First-principles data

When SiGe4C [P3m1] (+2.25% uniaxial strain along [1-100], other dimensions held) is calculated with PET-MAD-S 1.6 (machine-learned potential), the lowest optical phonon frequency at Γ (imaginary shown as negative) is 67.62 cm^-1.

We ran HSE06 hybrid DFT on AgCd₂InS₄ [#121] (at 3 GPa) and found that its lowest optical phonon frequency at Γ (imaginary shown as negative) is 41.08 cm^-1.

We ran HSE06 hybrid DFT on Cu3Au-type Ir₃Nb (+1.5% biaxial strain in the (001) plane) and found that its lowest optical phonon frequency at Γ (imaginary shown as negative) is 130.2 cm^-1.

When NbVAu2 [P4/mmm] (-0.75% biaxial strain in the (110) plane) is calculated with HSE06 hybrid DFT, the lowest optical phonon frequency at Γ (imaginary shown as negative) is 75.73 cm^-1.

We ran DFT (PBEsol) on NaNCO [R-3] and found that its lowest optical phonon frequency at Γ (imaginary shown as negative) is 57.61 cm^-1, its average ε_∞ is 2.083, its mean long-wavelength refractive index is 1.443 and its birefringence Δn (n_e − n_o) is 0.278.

When Ag₂O₄SiZn [#7] (+3% biaxial strain in the (001) plane, other dimensions held) is calculated with DFT (PBEsol), the lowest optical phonon frequency at Γ (imaginary shown as negative) is 35.00 cm^-1.

When AuCd₂GaTe₄ [#121] is calculated with SevenNet-0 (machine-learned potential), the lowest optical phonon frequency at Γ (imaginary shown as negative) is 29.97 cm^-1.

We ran HSE06+D3 on BrHIY [#186] and found that its lowest optical phonon frequency at Γ (imaginary shown as negative) is 11.20 cm^-1.

When AsRhSe [#198] (+0.75% biaxial strain in the (111) plane) is calculated with DFT (PBEsol), the lowest optical phonon frequency at Γ (imaginary shown as negative) is 122.1 cm^-1, the average ε_∞ is 21.39 and the mean long-wavelength refractive index is 4.625.

We ran HSE06 hybrid DFT on BiIn₂Ni₄SbTi₄ [#82] (-1.5% biaxial strain in the (001) plane) and found that its lowest optical phonon frequency at Γ (imaginary shown as negative) is 94.09 cm^-1.

When NbS₂ [#160] (on the lattice of NbSe2) is calculated with r²SCAN+D3(BJ), the lowest optical phonon frequency at Γ (imaginary shown as negative) is 192.8 cm^-1.

We ran HSE06 hybrid DFT on CSi [#12] (-2.4% uniaxial strain along [100]) and found that its lowest optical phonon frequency at Γ (imaginary shown as negative) is 226.4 cm^-1.

We ran r2SCAN meta-GGA on AcAgHP [#129] and found that its lowest optical phonon frequency at Γ (imaginary shown as negative) is 62.75 cm^-1.

We ran DFT (PBEsol) on Cu₅GeIn [#123] and found that its lowest optical phonon frequency at Γ (imaginary shown as negative) is 64.01 cm^-1.

When Sr2CdO3 [Imm2] (+0.8% biaxial strain in the (001) plane) is calculated with DFT (PBEsol), the lowest optical phonon frequency at Γ (imaginary shown as negative) is 28.23 cm^-1.

When AuPd₄ [#71] (+0.5% biaxial strain in the (010) plane) is calculated with EAM (force field), the lowest optical phonon frequency at Γ (imaginary shown as negative) is 60.14 cm^-1.